At the PBEsol0 level, Mg2FeH6 (space group Fm-3m) shows a computed widest gap near the Fermi level of 4.901 eV and a computed gap between filled and empty levels of 4.901 eV.

At the HSE06 level, a germanium dopant on an arsenic site (site 3 of 3) in tetragonal La$_2$Rh$_3$NiAs$_4$ (space group P$\bar{4}$m2) (doped with 25% germanium) shows a density of states within about 0.4 eV of the Fermi level of 0.450 states/eV per atom.

At the r2SCAN+SOC level, the (10$\bar{1}$0) surface of hexagonal ZrPdSi (space group P$\bar{6}$2m) (film thickness 17.1 Å) shows a work function of 3.20 eV.

According to PBEsol, the (11$\bar{2}$0) surface of rhombohedral Zr$_2$AlC (space group R$\bar{3}$m) (film thickness 8.2 Å) has a density of states within about 0.2 eV of the Fermi level of 0.732 states/eV per atom.

At the r2SCAN level, a neutral As vacancy in CsAsH2 (space group Cm) (48-atom cell) (remark: doubtful: the moment doesn't fit the electron count, so bands are partly filled on this k-mesh) shows a net spin moment of the cell of 0.749 μB and a largest spin moment on one atom of 0.024 μB.

At the HSE06 level, the (110) surface of tetragonal Y$_2$NiIn (space group P4/mmm) (film thickness 4.8 Å) shows a density of states within about 0.2 eV of the Fermi level of 0.615 states/eV per atom.

According to LDA, a neutral bromine vacancy defect (next to 1 Mn and 2 V) in monoclinic V$_2$MnBr$_6$ (space group C2/m) (27 atoms/cell) (remark: not the ground state; doubtful: the moment doesn't fit the electron count, so bands are partly filled on this k-mesh) has a net spin moment of the cell of 33.53 μB and a largest spin moment on one atom of 4.641 μB.

At the HISS level, tetragonal UGeO$_4$ (space group I4$_1$/a) (remark: doubtful) shows a computed band gap of 0.00 eV.

At the r2SCAN level, a neutral Pd vacancy (site 2 of 3) in Pd5AuAl6 (space group P2/m) (24-atom cell) shows a density of states within about 0.4 eV of the Fermi level of 0.269 states/eV per atom.

According to LDA+U, monoclinic Co$_3$Se$_4$O$_{10}$Cl$_2$ (space group C2/m) has a largest spin moment on one atom of 2.626 μB.

According to MVS, a neutral lithium interstitial defect in trigonal SrCuTeO$_6$ (space group P312) (27 atoms/cell) has a density of states within about 0.4 eV of the Fermi level of 0.204 states/eV per atom, a spin polarisation near the Fermi level of 86.56 %, a net spin moment of the cell of 4.002 μB and a largest spin moment on one atom of 0.594 μB.

According to optB88-vdW, a zirconium dopant on a scandium site in cubic ScIrRh$_6$ (space group Fm$\bar{3}$m) (1 out of 4) has a density of states within about 0.4 eV of the Fermi level of 0.933 states/eV per atom.

According to PBEsol, rhombohedral ZnRhF$_6$ (space group R$\bar{3}$) has a volume of 12.3 Å³/atom.

At the PBEsol level, orthorhombic YIrSi (space group Pnma) shows an energy of formation of -1.10 eV/atom.

At the r2SCAN level, a neutral tungsten-on-molybdenum antisite in a sheet of ordered W$_{0.5}$Mo$_{0.5}$SeTe (36 atoms/cell) shows an ionization energy of 5.09 eV.

At the PBEsol+DMFT level, trigonal Ti$_2$TaC$_2$N (space group P$\bar{3}$m1) shows a largest lasting moment of a d shell in the paramagnet of 0.086 μB and a largest instantaneous moment of a d shell of 1.477 μB.

According to r2SCAN+SOC, a lithium dopant on a gold site (site 1 of 3) in orthorhombic Sr$_2$MgAu$_4$In$_3$ (space group C222) (1 out of 12) (remark: doubtful: it includes the strain energy of another functional's geometry) has a substitution energy of 0.20 eV.

According to HISS, a (100) film of YZnSn2 (about 9 Å thick, with Si for the outermost Sn) has a work function of 3.89 eV.

At the vdW-DF-cx level, a sheet of HgIrCl6 (space group C2) (1 layer) (remark: doubtful: the average over energy may be far from the value at the Fermi level itself, and can even change the other way) shows a density of states within about 0.2 eV of the Fermi level of 0.839 states/eV per atom.

According to HSE06, AlIn2Ga3As2Sb4 (space group C222) (remark: doubtful: the cell and its end members may not have kept one structure) has an energy of mixing from In3Ga3As2Sb4 and Al3Ga3As2Sb4 in the C222 structure of 8.853 meV/atom.

According to r2SCAN, the (001) surface of orthorhombic AuBi (space group Fddd) (film thickness 11.6 Å) has a density of states within about 0.2 eV of the Fermi level of 0.460 states/eV per atom.

According to r2SCAN+SOC, tetragonal Hf$_3$Te (space group I$\bar{4}$) has a density of states within about 0.4 eV of the Fermi level of 0.609 states/eV per atom.

According to LAK, an iodine dopant on a selenium site (3-fold site) in hexagonal Na$_2$TaVSe$_4$ (space group P$\bar{6}$m2) (1 out of 16) (remark: doubtful) has a net spin moment of the cell of 7.037 μB.

At the rMS-RPBEl level, monoclinic AgPdAu$_2$Sn$_{16}$ (space group P2) (remark: doubtful: it includes the strain energy of another functional's geometry) shows an energy of formation of -0.14 eV/atom.